formula, space group, theory, interband imaginary permittivity ε″ at 3 eV, interband imaginary permittivity ε″ at 5 eV
Zr5NiSb3, "P6_3/mcm, No. 193", DFT-r2SCAN, 14, 11